Computed values

With GGA-PBE, we obtain for AuNiPb4 (I422) a density ρ of 12.17 g/cm³, an average nearest-neighbor distance of 2.986 Å, a lattice parameter along the a axis of 7.212 Å, a c-axis length of 5.688 Å and an avg. NN distance at the Ni site (10 neighbors) of 3.014 Å. Calculations on zinc-blende BrCu with GGA-PBE yield a density ρ of 5.082 g/cm³, an average nearest-neighbor distance of 2.478 Å, a lattice parameter along the a axis of 5.724 Å and an avg. NN distance at the Br site (4 neighbors) of 2.478 Å. In the lab, it shows a density of 5.06 g/cm³ (sphalerite) and a = 5.691 Å (sphalerite, 298 K). With GGA-PBEsol, we obtain for HfZr2TiS8 (Pmm2) a density ρ of 4.895 g/cm³, an average nearest-neighbor distance of 2.565 Å, a lattice parameter along the a axis of 4.605 Å, a b lattice parameter of 6.176 Å, a c-axis length of 7.935 Å and an avg. NN distance at the S site (10 neighbors) of 2.897 Å. Calculations on ω-Hf with GGA-PBEsol yield a density ρ of 13.91 g/cm³, an average nearest-neighbor distance of 2.910 Å, a lattice parameter along the a axis of 4.912 Å, a c-axis length of 3.059 Å and a mean radius of the first coordination shell around the hafnium site of 3.130 Å. Experimentally, Hf (hexagonal, P63/mmc) has a density of 13.31 g/cm³ (298 K). Calculations on β-GaN (biaxial ε_∥ = +2.4%, (001) plane) with GGA-PBEsol yield a density ρ of 5.996 g/cm³, an average nearest-neighbor distance of 1.961 Å, a minimum first-shell distance around Ga of 1.961 Å, a longest Ga–neighbour distance in the first coordination sphere of 1.961 Å and a strain component in the direction normal to (001) of -2.695 %. Experimentally, unstrained GaN (zincblende, F-43m) has a density of 6.095 g/cm³. Calculations on face-centered cubic Cu with GGA-PBE yield a density ρ of 8.811 g/cm³, an average nearest-neighbor distance of 2.568 Å, a lattice parameter along the a axis of 3.632 Å and an avg. NN distance at the Cu site (12 neighbors) of 2.568 Å. Experiment gives it a density of 8.93 g/cm³ (cubic, 298 K) and a = 3.615 Å (polycrystal, electropolished, commercial-purity copper M1, X-ray diffraction). With GGA-PBE, we obtain for alpha-Ge a density ρ of 5.029 g/cm³, an average nearest-neighbor distance of 2.498 Å, a lattice parameter along the a axis of 5.768 Å and a minimum nearest-neighbour distance for Ge of 2.498 Å. In the lab, Ge (Fd-3m) shows a density of 5.33 g/cm³ (cubic, 298 K) and a = 5.658 Å (cubic). With GGA-PBE, we obtain for BMo3 (Cmcm) a density ρ of 9.347 g/cm³, an average nearest-neighbor distance of 2.329 Å, a lattice parameter along the a axis of 3.145 Å, a b lattice parameter of 9.209 Å, a c-axis length of 7.327 Å and an avg. NN distance at the Mo site (2 neighbors) of 2.336 Å. With GGA-PBE, we obtain for Co3PtSi4 (Pm) a density ρ of 7.957 g/cm³, an average nearest-neighbor distance of 2.297 Å, a lattice parameter along the a axis of 5.265 Å, a b lattice parameter of 3.206 Å, a c-axis length of 5.987 Å and an angle between the a and c axes of the conventional cell of 90.52 deg. Calculations on zinc-blende CdSe (-1.5% [001] uniaxial strain) with GGA-PBE yield a density ρ of 5.344 g/cm³, an average nearest-neighbor distance of 2.683 Å, a minimum first-shell distance around Cd of 2.683 Å, a longest Cd–neighbour distance in the first coordination sphere of 2.683 Å and an average lateral strain of 0.617 %. Experiment gives unstrained CdSe (zinc blende, F-43m) a density of 5.66 g/cm³. Calculations on HgPbSSe (R3m) with rev-vdW-DF2 yield a density ρ of 6.692 g/cm³, an average nearest-neighbor distance of 2.703 Å, a lattice parameter along the a axis of 4.265 Å, a c-axis length of 24.52 Å and an avg. NN distance at the Hg site (4 neighbors) of 2.623 Å. With GGA-PBEsol, we obtain for KGdCo2O6 (P4/mmm) a density ρ of 6.498 g/cm³, an average nearest-neighbor distance of 2.006 Å, a lattice parameter along the a axis of 5.392 Å, a c-axis length of 3.606 Å and an avg. NN distance at the Gd site (8 neighbors) of 2.491 Å. With DFT-LDA, we obtain for Nb3Sb (Pm-3n) (-2.4% biaxial strain in the (001) plane) a density ρ of 9.751 g/cm³, an average nearest-neighbor distance of 2.632 Å, a minimum first-shell distance around Nb of 2.520 Å, a longest Nb–neighbour distance in the first coordination sphere of 3.204 Å and a strain component in the direction normal to (001) of 1.690 %. Measurements on unstrained Nb3Sb (β-W, Pm-3n) find a density of 9.126 g/cm³. Calculations on AlCuTe2 (R-3m) with GGA-PBE yield a density ρ of 6.306 g/cm³, an average nearest-neighbor distance of 2.826 Å, a lattice parameter along the a axis of 4.016 Å, a c-axis length of 19.56 Å and an avg. NN distance at the Cu site (6 neighbors) of 2.817 Å. Experiment gives AlCuTe2 (chalcopyrite, I-42d) a density of 5.5 g/cm³. With GGA-PBE, we obtain for HgAlInO2Se2 (C2) a density ρ of 5.309 g/cm³, an average nearest-neighbor distance of 2.113 Å, a lattice parameter along the a axis of 7.824 Å, a b lattice parameter of 10.31 Å, a c-axis length of 5.495 Å and an angle between the a and c axes of the conventional cell of 131.3 deg. Calculations on ReS2Te2W (P-6m2) with PBE+D3(BJ) yield a density ρ of 9.213 g/cm³, an average nearest-neighbor distance of 2.555 Å, a lattice parameter along the a axis of 3.372 Å, a c-axis length of 12.62 Å and an avg. NN distance at the Re site (6 neighbors) of 2.407 Å. With GGA-PBEsol, we obtain for AuInSe2 (P3m1) a density ρ of 7.082 g/cm³, an average nearest-neighbor distance of 2.577 Å, a lattice parameter along the a axis of 4.296 Å, a c-axis length of 6.889 Å and an avg. NN distance at the In site (4 neighbors) of 2.680 Å. With PBE+D3(BJ), we obtain for VAsH (P3m1) a density ρ of 5.587 g/cm³, an average nearest-neighbor distance of 2.075 Å, a lattice parameter along the a axis of 2.802 Å, a c-axis length of 16.64 Å and an avg. NN distance at the H site (3 neighbors) of 1.824 Å. Calculations on KTaO2S (P4mm) with GGA-PBE yield a density ρ of 5.003 g/cm³, an average nearest-neighbor distance of 2.207 Å, a lattice parameter along the a axis of 3.840 Å, a c-axis length of 6.394 Å and an avg. NN distance at the Ta site (5 neighbors) of 2.037 Å. With rVV10, we obtain for CoCl2 (C2/m) a density ρ of 3.476 g/cm³, an average nearest-neighbor distance of 2.451 Å, a lattice parameter along the a axis of 6.220 Å, a b lattice parameter of 3.564 Å, a c-axis length of 5.594 Å and an angle between the a and c axes of the conventional cell of 90.07 deg. Measurements on CoCl2 (C19, R-3m) find a density of 3.367 g/cm³. With GGA-PBE, we obtain for ClCr2P (P-4m2) a density ρ of 3.283 g/cm³, an average nearest-neighbor distance of 2.415 Å, a lattice parameter along the a axis of 3.533 Å, a c-axis length of 6.908 Å and an avg. NN distance at the Cr site (4 neighbors) of 2.473 Å. Calculations on BaCaSn2O6 (Imm2) with GGA-PBEsol yield a density ρ of 6.316 g/cm³, an average nearest-neighbor distance of 2.153 Å, a lattice parameter along the a axis of 5.784 Å, a b lattice parameter of 8.074 Å, a c-axis length of 5.752 Å and an avg. NN distance at the Ca site (5 neighbors) of 2.437 Å. With PBE+D3(BJ), we obtain for Ga4SSe3 (P3m1) a density ρ of 4.804 g/cm³, an average nearest-neighbor distance of 2.434 Å, a lattice parameter along the a axis of 3.723 Å, a c-axis length of 15.78 Å and an avg. NN distance at the Ga site (4 neighbors) of 2.442 Å. With GGA-PBE, we obtain for 4H-SZn (relaxed from P63mc polymorph 2) a density ρ of 4.018 g/cm³, an average nearest-neighbor distance of 2.355 Å, a lattice parameter along the a axis of 3.845 Å, a c-axis length of 12.58 Å and a minimum nearest-neighbour distance for Zn of 2.355 Å. In the lab, it shows a = 3.82, c = 12.48 Å (4H). In the lab, SZn (wurtzite, P63mc) shows a density of 4 g/cm³ (specific gravity). With GGA-PBEsol, we obtain for Sc4GaN5 (I4/mmm) a density ρ of 4.866 g/cm³, an average nearest-neighbor distance of 2.178 Å, a lattice parameter along the a axis of 3.142 Å, a c-axis length of 22.09 Å and an avg. NN distance at the Ga site (6 neighbors) of 2.199 Å. Calculations on rock-salt CNb with r²SCAN yield a density ρ of 7.745 g/cm³, an average nearest-neighbor distance of 2.241 Å, a lattice parameter along the a axis of 4.481 Å and an avg. NN distance at the C site (6 neighbors) of 2.241 Å. As measured, CNb (Fm-3m) has a density of 7.6 g/cm³ (given as specific gravity) and a = 4.477 Å (rock salt). Calculations on Ga2InN4Y (P3m1) with GGA-PBEsol yield a density ρ of 5.936 g/cm³, an average nearest-neighbor distance of 2.031 Å, a lattice parameter along the a axis of 3.410 Å, a c-axis length of 11.09 Å and an avg. NN distance at the Y site (4 neighbors) of 2.191 Å. Calculations on AlCd (R-3m) with GGA-PBE yield a density ρ of 5.751 g/cm³. Calculations on NaCl-type SeY (biaxial ε_∥ = +2.4%, (001) plane) with r²SCAN yield a density ρ of 5.601 g/cm³, an average nearest-neighbor distance of 2.862 Å, a minimum first-shell distance around Y of 2.862 Å, a longest Y–neighbour distance in the first coordination sphere of 2.949 Å and a strain component in the direction normal to (001) of -0.618 %. With r²SCAN, we obtain for BiSbSe3 (Immm) a density ρ of 6.815 g/cm³, an average nearest-neighbor distance of 2.866 Å, a lattice parameter along the a axis of 4.151 Å, a b lattice parameter of 6.005 Å, a c-axis length of 22.20 Å and an avg. NN distance at the Se site (6 neighbors) of 3.047 Å. With GGA-PBEsol, we obtain for AlBP2 (R3m) a density ρ of 2.609 g/cm³, an average nearest-neighbor distance of 2.078 Å, a lattice parameter along the a axis of 3.507 Å, a c-axis length of 17.88 Å and a mean radius of the first coordination shell around the phosphorus site of 2.135 Å. Calculations on Fe3Ga (I4/mmm) with GGA-PBEsol (remark: not the ground state) yield a density ρ of 8.643 g/cm³, an average nearest-neighbor distance of 2.468 Å, a lattice parameter along the a axis of 3.490 Å, a c-axis length of 7.483 Å and an avg. NN distance at the Fe site (12 neighbors) of 2.528 Å.